We ran SCAN on manganese diselenide (#194) (remark: not the ground state; doubtful) and found that its DOS within ~0.2 eV of EF is 0.310 states/eV per atom.
We ran WC on In1 Pd3 (#221) (+0.8% uniaxial strain along [110]) and found that its DOS within ~0.2 eV of EF is 0.805 states/eV per atom, its average Fermi velocity is 3.534 10⁵ m/s, its elastic strain energy is 0.322 meV per atom and its uniaxial stress (+ tensile, − compressive) is 0.828 GPa.